DFT results

| Formula | Symmetry | Case | Method | Remark | Result |
|---|---|---|---|---|---|
| NiAl | #221 | random distribution of Zr on the Al sublattice, c = 2.8/100 per lattice site, or 6% relative to Al sites only | DFT (PBEsol) | - | closest Zr···Zr contact 2.98 Å; minimum interatomic distance r_min for Zr-Al pairs 2.83 Å; minimum interatomic distance r_min for Zr-Ni pairs 2.53 Å; closest Al···Al contact 2.75 Å; minimum interatomic distance r_min for Al-Ni pairs 2.42 Å; closest Ni···Ni contact 2.71 Å |
| freestanding Hf0.5Zr0.5O2 membrane with (001) faces and 6 cation layers, derived from the monoclinic P21/c polymorph | - | alternate Hf and Zr planes, 2×1 cell, no passivation, 2 Sm for Hf and 1 V_O per 53 Å² of cell area, dopants in the innermost layers | PBEsol on r2SCAN+rVV10 geometries | not checked against measurements; includes a rearrangement of a face | Sm solution energy with bixbyite Sm2O3 as source and monoclinic HfO2 as sink 0.465 eV per Sm |
| diffusion of the Al self-interstitial along the (01-12) twin boundary in corundum Al2O3 | - | charge state q = +3 | DD-PBE0 | the same calculation in r2SCAN missed its lab check; no finite-size charge correction | barrier height for diffusive migration along [2-1-10] 2.85 eV; barrier height for diffusive migration along [01-1-1] 2.27 eV; minimum migration barrier over directions, relative to the bulk value 0.83 eV |
| Si | - | defect pair of a Ga substitutional and a Bi substitutional, most favourable atomic arrangement for each defect charge | r2SCAN meta-GGA | - | algebraically smallest eigenvalue of P_ij, the elastic dipole tensor, in the 0 charge state (positive if the crystal expands) 10.6 eV; P_2 (q = 0), elastic dipole tensor eigenvalue with P_1 ≤ P_2 ≤ P_3 (positive for expansion) 10.9 eV; highest principal component of the elastic dipole tensor, P_max (charge state 0, positive for expansion of the host) 10.9 eV |
| AlN | - | defect pair of Zn replacing Al and Mg replacing Al, most favourable atomic arrangement for each defect charge | HSE06 hybrid DFT | not checked against measurements | relaxation volume in charge state -1 with the Fermi level at the valence band maximum 8.8 Å³; relaxation volume in charge state -1 with the Fermi level at the conduction band minimum 1.8 Å³; formation energy shift per percent of tensile biaxial (001) strain, q = -1, at E_F = E_V -343 meV/%; minimum ∂E_form/∂ε over orientations, uniaxial tension along [100] with lateral relaxation, charge state -1, Fermi level at E_v -125 meV/%; max ∂E_form/∂ε for [100] uniaxial stress, tension positive, maximum taken over orientations, charge state q = -1, ε_F = VBM -120 meV/% |
| aqueous cleavage of the Ge-Ge bond of GeH3-GeH3 (a cluster model of germanium) by water (helped by H3PO4) | - | 1 M etchant, +3 explicit H2O, direct reaction, no adduct formed | ωB97M-V/C-PCM//B3LYP-D4 | this method missed its lab check; ωB97M-V's barriers for Ge and SiGe are far above those from measured etch rates | overall free-energy barrier ΔG‡ (25 °C, largest climb from the reactants or any earlier minimum) 195.9 kJ/mol; log10 of the Eyring rate constant per bond (s⁻¹) at 25 °C and 1 M etchant -21.5 |
| a Ge dangling bond (backed by two Si and one Ge) near the interface of SiO2 on relaxed Si0.25Ge0.75(001) | - | 1.4 Å into the Si0.25Ge0.75 from interface 1, total charge +1, reaction: Ge-H → bare Ge + H in a nearby bond | r2SCAN meta-GGA | one path at one site in one model; the same calculation in HSE06 missed its lab check | energy of the transition state relative to the final state 0.53 eV |
| RhSi | #62 | C bound to the Si vacancy, C with 5 Rh neighbors, incl. vacancy formation, μ_C from diamond, μ_Si from pure Si | r2SCAN meta-GGA | not checked against measurements | energy of solution ΔE_sol (ZPE not included) 4.21 eV |
| 4H-SiC | - | Pt in an interstitial position, 4H, neutral charge state | DFT (PBEsol) | from a small supercell, whose images affect the defect strongly | interatomic distance r(Pt–C) to the 3rd closest C atom 2.18 Å; Pt–C stretching force constant for the 3rd nearest C atom 8.1 eV/Å²; separation of platinum from its 2nd nearest neighbouring silicon atom 2.25 Å; radial Pt–Si force constant k_r (2nd closest neighbouring Si atom) 13.8 eV/Å²; interatomic distance r(Pt–Si) to the 3rd closest Si atom 2.29 Å; Pt–Si stretching force constant for the 3rd nearest Si atom 11.6 eV/Å² |
| gas-phase dissociative electron attachment e⁻ + Hf(NMe2)3(OAc) → Hf(NMe2)2(OAc)⁻ + NMe2 | - | - | ωB97M-V//ωB97X-D3(BJ) | not checked against measurements | thermochemical threshold E_th(0 K) 3.90 eV |
| reaction HfCp(NH)Cl2* → HfCpCl2* + NH* on Hf/N-terminated HfN(100) | - | - | harmonic transition-state theory on r2SCAN+rVV10//rev-vdW-DF2 | the same calculation in rev-vdW-DF2 missed its lab check on barriers | log10 of the rate constant of the forward reaction in s⁻¹ at 200 °C -4.4; log10 of the rate constant of the forward reaction in s⁻¹ at 300 °C -1.4; log10 of the rate constant of the forward reaction in s⁻¹ at 400 °C 0.7; log10 of the reverse rate coefficient in s⁻¹ per surface site at 300 °C, for unit coverages of the reacting species 9.3 |
| non-crystalline In-Ga oxide of metal composition In:Ga = 1:1 | - | nearest metal to an H on metal at an O vacancy holding two H (charge 0) | HSE06 ΔSCF on r2SCAN geometries | not checked against measurements; a learned potential made the glass; some sites include a lasting rearrangement of the glass | mean shift in Ga 2p core-electron binding energy (ΔCEBE) across 9 sites where the atom is gallium, measured from that element's average in the defect-free film -0.11 eV; Ga 2p CLS (min. of 9 Ga sites, site BE minus average Ga BE in the defect-free film) -0.45 eV; Ga 2p core-level binding energy shift relative to the Ga average in the defect-free film (maximum over 9 sites where the atom is Ga) 0.25 eV; 1-sigma scatter of the Ga 2p core-electron binding energy shift (ΔCEBE) across 9 sites where the atom concerned is gallium 0.24 eV; chemical shift of the Ga 2p binding energy with respect to its average in the defect-free film, averaged over the 6 Ga atoms bound to 3 O and 1 H 0.01 eV; chemical shift of the Ga 2p binding energy with respect to its average in the defect-free film, averaged over the 3 Ga atoms bound to 4 O and 1 H -0.35 eV |
| the reaction ZrF4* + SiCl3* → ZrF3* + SiCl3F* on Si-terminated ZrSi2(021) (axes c < a < b) | - | - | harmonic transition-state theory on RPBE//rev-vdW-DF2 | further bonds break past the saddle | log10 of the forward rate coefficient in s⁻¹ per surface site at 200 °C, for unit coverages of the reactants 1.0; log10 of the forward rate coefficient in s⁻¹ per surface site at 300 °C, for unit coverages of the reactants 3.2; log10 of the forward rate coefficient in s⁻¹ per surface site at 400 °C, for unit coverages of the reactants 4.7; log10 of the reverse rate coefficient in s⁻¹ per surface site at 300 °C, for unit coverages of the reacting species 4.5 |
| non-crystalline In-Zn oxide of metal composition In:Zn = 1:1 | - | O atom (bonded to 3 In; 3.32 Å from the defect) at an O vacancy with one H 2.3 Å away (charge -1; as H on metal; the missing O was bonded to 1 In and 3 Zn; the metals nearest to the vacant site are In at 1.9 Å, Zn at 2.0 Å, Zn at 2.2 Å, Zn at 2.2 Å and In at 3.0 Å) | HSE06 on r2SCAN geometries | such values missed their lab check; a learned potential made the glass; it may ionize in a larger cell; metals trap two of the electrons, and in HSE06 such forms are almost never as stable as charge +1 | C_Q(¹⁷O) 2.93 MHz |
| ScF3(100) (5-fold-coordinated site) | - | reaction Sc(CH3CN)2* + 3 F* → Sc vacancy + ScF3(CH3CN)2(g) at a top Sc atom (originally bonded to 5 F), 1.62 nm² surface cell | ωB97M-V//r2SCAN+rVV10 | not checked against measurements; a state may be metastable; includes a rearrangement of the surface; the vacancy's form may be peculiar to r2SCAN+rVV10 | desorption energy of the volatile etch product 5.56 eV |
| HF-loaded (1.0 per nm²) GaN(10-10) with one NH2 bound to each top Ga and one H bound to each top N | - | 0.99 nm² surface cell | RPBE//r2SCAN+rVV10 | - | vacuum level offset between the modified and unmodified surfaces (modified minus unmodified), referenced to the bulk-like region of the slab 0.28 eV |
| Si2CN4 | #41 | Nb replacing C | DD-RSH-CAM | - | nearest-neighbour distance d_NN of Nb (neighbour: N), charge +2 1.72 Å; Nb dopant offset from the lattice site at q = +2 1.91 Å; nearest-neighbour distance d_NN of Nb (neighbour: N), charge +1 1.74 Å; Nb dopant offset from the lattice site at q = +1 1.18 Å; nearest-neighbour distance d_NN of Nb (neighbour: N), charge -1 1.82 Å; Nb dopant offset from the lattice site at q = -1 1.21 Å |
| O diffusing along the (10-12)[1-210] STGB of hcp Ti | - | - | DFT (PBEsol) | the same calculation in r2SCAN missed its lab check | ΔE_sub of O relative to the most stable O state there 1.98 eV |
| H interstitial near the interface of fully strained In0.5Ga0.5P on GaAs(001) | - | 5.3 Å deep on the In0.5Ga0.5P side of interface 1, q = +1 bonds to 1 P, q = -1 bonds to 1 Ga | HSE06 hybrid DFT | one site in one model; its depth differs with its charge | total spin magnetic moment (q = -1) 0.00 μ_B; shortest bond distance from the H atom, to a neighbouring Ga, charge state -1 1.690 Å; IAO partial charge on H (charge state -1) -0.21 e |
| supported Fe cluster of 6 atoms on α-SiO2(101) (cristobalite) with 4.9 single SiOH/nm² | - | most stable 3D or vertical isomer | r2SCAN+rVV10 | may include a change of the surface itself | smallest Fe-Fe separation within the cluster 2.29 Å; distance to the nearest surface O atom 2.13 Å; net atomic charge summed over the cluster, Bader method 0.17 e; net Hirshfeld spin moment of the cluster 19.9 μ_B; cluster adhesion energy referenced to the unrelaxed gas-phase cluster in its supported shape (positive means bound) 1.53 eV |
| non-crystalline Ga-Zn oxide of metal composition Ga:Zn = 5:1 | - | Ga atom (neighbours O at 1.82, 1.87, 1.94 and 1.97 Å; nearest metal Ga at 2.84 Å; 1.64 Å from the defect) at an O vacancy with one H 2.3 Å away (charge 0; as H on metal; the missing O was bonded to 3 Ga; the metals nearest to the vacant site are Ga at 1.6 Å, Ga at 1.7 Å, Ga at 1.9 Å, Zn at 3.2 Å and Ga at 3.3 Å) | LAK on r2SCAN geometries | not checked against measurements; a learned potential made the glass; the isotropic part lacks core polarization; this form is never the stable one in HSE06 | A_iso(⁶⁹Ga) 651 MHz; ⁶⁹Ga principal HFCC (smallest in magnitude) 619 MHz; principal value of A(⁶⁹Ga) with the second-largest magnitude 620 MHz; principal value of A(⁶⁹Ga) with the largest magnitude 714 MHz |
| isolated Co atom on Cu(111) precovered with 1/4 monolayer of O | - | - | transition-state theory on PBEsol with r2SCAN+rVV10's prefactor | not checked against measurements; the adatom is metastable, as it's lower once it enters or rearranges the surface; the added element's arrangement is assumed | hopping rate per path in the easiest direction at 25 °C 0.00040 s⁻¹; hopping rate per path in the easiest direction at 100 °C 0.68 s⁻¹; hopping rate per path in the easiest direction at 250 °C 3300 s⁻¹; hopping rate per path in the easiest direction at 400 °C 370000 s⁻¹ |
| SiO2/Si(110) interface | - | Si dangling bond (backed by three Si, a centre of the Pb family) with added F near the interface, 0.9 Å from interface 2 on the Si side | HSE06 hybrid DFT | one site in one model; shallow levels aren't counted; a lower structure may be missing | equilibrium charge state for any Fermi level position in the Si gap 0.00 e |
| bixbyite In2O3 | Ia-3 | W on In's site next to interstitial O, charge +1, C1 symmetry, local vibrational mode: the 3rd highest of 5, mostly of atoms other than the defect's O | r2SCAN meta-GGA | - | normalised kinetic energy distribution (KED) weight in the mode for a neighbouring O atom 2.59 Å away from the defect's O 0.30; normalised kinetic energy distribution (KED) weight in the mode for a neighbouring O atom 2.51 Å away from the defect's O 0.20; normalised kinetic energy distribution (KED) weight in the mode for a neighbouring O atom 2.31 Å away from the defect's O 0.18; KE(defect O)/KE(mode) 0.06; normalised kinetic energy distribution (KED) weight in the mode for a neighbouring O atom 2.39 Å away from the defect's O 0.03 |